{"formula": "low-density amorphous InGaZnO4 (5.24 g/cm³)", "case": "O atom (bonded to 3 In; to 3 In and 1 Zn without the defect; 1.99 Å from the defect) at interstitial H (charge -1; as a hydroxyl; nearest metals Zn at 2.5 Å, Ga at 2.5 Å, In at 2.6 Å, In at 2.7 Å and Zn at 3.0 Å)", "xc": "r²SCAN", "remark": "such values missed their lab check; a learned potential made the glass; metals trap two of the electrons, and in HSE06 such forms are almost never as stable as charge +1; includes a lasting rearrangement of the glass", "quadrupole coupling C_Q of ¹⁷O [MHz]": 3.01, "field-gradient asymmetry η": 0.45}
{"formula": "a-In–Ga–Zn–O with cation ratio In:Ga:Zn = 4:2:3", "case": "O atom (bonded to 2 Ga and 1 Zn; 3.22 Å from the defect) at interstitial H (charge -1; as a hydroxyl; nearest metals Zn at 2.5 Å, Zn at 2.5 Å, In at 2.6 Å, In at 2.9 Å and In at 3.0 Å)", "xc": "HSE06 on r2SCAN geometries", "remark": "such values missed their lab check; a learned potential made the glass; it may ionize in a larger cell; metals trap two of the electrons, and in HSE06 such forms are almost never as stable as charge +1", "quadrupole coupling C_Q of ¹⁷O [MHz]": 5.93}
{"formula": "a-In–Ga–Zn–O with cation ratio In:Ga:Zn = 10:1:1", "case": "O atom (neighbours Ga at 1.87 Å (which has 4 O), In at 2.09 Å (5 O), In at 2.10 Å (4 O); 2.35 Å from the defect) at an O vacancy (charge 0; the missing O was bonded to 3 In; nearest metals In at 1.7 Å, In at 2.1 Å, In at 2.1 Å, In at 3.1 Å and In at 3.6 Å)", "xc": "HSE06 on r2SCAN geometries", "remark": "such values missed their lab check; a learned potential made the glass", "quadrupole coupling C_Q of ¹⁷O [MHz]": 4.55, "field-gradient asymmetry η": 0.12}
{"formula": "amorphous Ga-Zn mixed oxide with a molar Ga-to-Zn ratio of 1:2", "case": "O atom (bonded to 1 Ga and 2 Zn at 1.80 to 2.02 Å), defect-free, melt-quenched sample 2", "xc": "r2SCAN with semicore states", "remark": "such values missed their lab check; a learned potential made the glass", "quadrupole coupling C_Q of ¹⁷O [MHz]": 5.02}